KBiTe2 (R-3m) | r2SCAN+rVV10 shifted to the HSE06 gap | theoretical onset–gap separation (E_onset − E_gap): 0.25 eV | direct absorption edge (α = 10 μm⁻¹): 2.13 eV | direct absorption coefficient at 589 nm: 7.5 per μm | ideal solar cell efficiency for a 0.5 μm thick absorber with direct absorption only: 20.6 %